formula	space group	system	functional	remark	surface energy [J/m2]
Ti2Pt (100) surface	I4/mmm	slab thickness = 9.4 Å	rev-vdW-DF2	doubtful: it includes the strain energy of another functional's geometry	2.48
Ti6MoCo5 (010) surface	Cmmm	slab thickness = 6.3 Å	r²SCAN+rVV10	-	2.44
RhZn2Ga (0001) surface	P63/mmc	slab thickness = 15.8 Å	TM	doubtful: it includes the strain energy of another functional's geometry	1.43
ZrPdSn (010) surface	Pnma	slab thickness = 4.5 Å	MACE-MPA-0 (machine-learned potential)	doubtful	1.19
VAlO3 (001) surface	P21/m	slab thickness = 14.0 Å	PET-OMat-S+D3(BJ) (machine-learned potential)	not the ground state	0.84
Ti5IrGa2	I4/mmm	(100) surface, 4.5 Å film	MS1	doubtful: it includes the strain energy of another functional's geometry	1.86
Ti4MoBi (010) surface	C2/m	slab thickness = 5.1 Å	LDA	doubtful: it includes the strain energy of another functional's geometry	2.07
CaAl2O4 (monocalcium aluminate)	P21/m	(010) surface, slab thickness = 3.8 Å	rigid-ion Morse (force field)	-	1.54